First-principles data

[r2SCAN+rVV10] clean (110) surface of tungsten, reaction [C6H13S]* + HfCp(NMe2)3 → NMe2* + [C6H13S]Hf(C5H5)(NMe2)2 (HfCp(NMe2)3 = (cyclopentadienyl)tris(dimethylamido)hafnium) at a full inhibitor layer of hexanethiol (bound by HexSH → C6H13S* + ½ H2; 6.1 per nm²), less one molecule per cell,, supercell area of 1.48 nm² (remark: not checked against measurements; from a constrained structure, not a true saddle; the reference layer relaxed to a lower form): transition-state energy referenced to the reactants at infinite separation = 6.35 eV, activation energy from the adsorbed state = 7.12 eV
[optB88-vdW//r2SCAN+rVV10] amorphous Al2O3 film surface with an areal OH density of 7.2/nm², reaction O-H* + MoO2Cl2 → O-MoO2Cl* + HCl at a full inhibitor layer of acetylacetone (enol) (bound by Hacac + OH* → C5H7O2* + H2O; 3.6 per nm²), less one molecule per cell,, supercell area of 1.11 nm² (remark: not checked against measurements; one patch of a glass that a learned potential made; the slab has a lower form; the top may be a constrained point on the way into the layer): transition-state energy referenced to the reactants at infinite separation = -0.23 eV